First-principles data

Task: estimate the transition-state theory on ωB97M-V//r2SCAN+rVV10 result for the reaction [C4H11O2Si]* + Ru(tmm)(CO)3 → [C4H11O2Si]Ru(tmm)(CO)2* + CO (Ru(tmm)(CO)3 = tricarbonyl(trimethylenemethane)ruthenium) at a full inhibitor layer of butyltrihydroxysilane (bound by Si(nBu)(OH)3 + H* → SiC4H11O2* + H2O; 2.8 per nm²), less one molecule per cell, on a-SiO2 with an OH site density of 4.1 sites/nm² (A = 1.45 nm², P = 10 Pa) (remark: not checked against measurements; from a constrained structure, not a true saddle; one patch of a glass that a learned potential made; the slab has a lower form; with estimated vibrations).
Answer: log10 of the forward rate constant from the adsorbed state (s⁻¹) at 250 °C -5.4

Q: What does transition-state theory on rev-vdW-DF2//r2SCAN+rVV10 give for the reaction Mo(CO)6 → MoC6O6(NH2)* (in which the surface's Si-N bond parts, with what it took from the surface in brackets) at a full inhibitor layer of HCOOH (bound by HCOOH + NH2* → CHO2* + NH3; 4.3 per nm²) on amorphous Si3N4 surface with 4.3 NH2 nm⁻² and 4.3 NH nm⁻² (A = 1.16 nm², P = 10 Pa) (remark: not checked against measurements; its edge-sharing tetrahedra may be unusually reactive; one patch of a glass that a learned potential made; the slab has a lower form; with estimated vibrations)?
A: The log10 of the forward rate constant from the adsorbed state (s⁻¹) at 250 °C is -2.9.

Task: estimate the transition-state theory on optB88-vdW//r2SCAN+rVV10 result for the reaction SiH2I2 → SiH2I* + I* at a full inhibitor layer of (dimethylamino)trimethylsilane (bound by SiMe3(NMe2) → SiC5H14N* + ½ H2; 2.0 per nm²) on clean tungsten (110) surface (A = 1.48 nm², P = 10 Pa) (remark: not checked against measurements; from a constrained structure, not a true saddle; the inhibitors move aside, over an unknown barrier; the top may be a constrained point on the way into the layer; with estimated vibrations).
Answer: log10 of the forward rate constant from the adsorbed state (s⁻¹) at 400 °C 6.3

Task: estimate the transition-state theory on optB88-vdW//r2SCAN+rVV10 result for the reaction SiMe3(NMe2) → C5H14NSi* + H* (by C-H scission, with the H going to the surface's N; SiMe3(NMe2) = (dimethylamino)trimethylsilane) on clean TiN (100) facet (A = 1.16 nm², P = 10 Pa) (remark: r2SCAN+rVV10 missed its lab check on sticking probabilities; with estimated vibrations).
Answer: log10 of the forward rate constant from the adsorbed state (s⁻¹) at 250 °C 2.4

Task: estimate the transition-state theory on rev-vdW-DF2//r2SCAN+rVV10 result for the reaction HfI4 → HfI3* + I* at a full inhibitor layer of (dimethylamino)trimethylsilane (bound by SiMe3(NMe2) → SiC5H14N* + ½ H2; 1.9 per nm²) on clean ruthenium (0001) surface (A = 1.57 nm², P = 10 Pa) (remark: not checked against measurements; from a constrained structure, not a true saddle; the inhibitors move aside, over an unknown barrier; the top may be a constrained point on the way into the layer; with estimated vibrations).
Answer: log10 of the forward rate constant from the adsorbed state (s⁻¹) at 250 °C 12.6 and base-10 logarithm of the reactive sticking coefficient, 250 °C -2.6

Task: estimate the transition-state theory on optB88-vdW//r2SCAN+rVV10 result for the reaction butanal → butanal* (bound by its C and its O) on amorphous MoO3 surface bearing 4.1 OH groups per square nanometer, a model of the native oxide on Mo metal (A = 1.46 nm², P = 10 Pa) (remark: r2SCAN+rVV10 missed its lab check on sticking probabilities; a lower path may exist; one patch of a glass that a learned potential made; with estimated vibrations).
Answer: log10 of the forward rate constant from the adsorbed state (s⁻¹) at 250 °C 0.4

Task: estimate the transition-state theory on optB88-vdW//r2SCAN+rVV10 result for the reaction Hf(NMe2)4 → HfC8H24N4(H)* (in which the surface's O-H bond parts, with what it took from the surface in brackets; Hf(NMe2)4 = tetrakis(dimethylamido)hafnium) at a full inhibitor layer of bis(dimethylamino)dimethylsilane (bound by SiMe2(NMe2)2 + H* → SiC4H12N* + C2H7N; 1.7 per nm²), less one molecule per cell, on amorphous HfO2 with 6.7 OH per nm² (1.19 nm² cell, gas at 10 Pa) (remark: not checked against measurements; one patch of a glass that a learned potential made; other bonds change too; with estimated vibrations).
Answer: log10 of the forward rate constant from the adsorbed state (s⁻¹) at 250 °C 8.7

Task: estimate the transition-state theory on optB88-vdW//r2SCAN+rVV10 result for the reaction AlMe3 → AlMe2* + Me* (AlMe3 = trimethylaluminium) at a full inhibitor layer of (dimethylamino)trimethylsilane (bound by SiMe3(NMe2) + H* → SiC3H9* + C2H7N; 2.7 per nm²), less one molecule per cell, on a-Al2O3 with an OH site density of 7.2 sites/nm² (A = 1.11 nm², P = 10 Pa) (remark: not checked against measurements; from a constrained structure, not a true saddle; one patch of a glass that a learned potential made; the slab has a lower form; with estimated vibrations).
Answer: log10 of the forward rate constant from the adsorbed state (s⁻¹) at 250 °C -8.5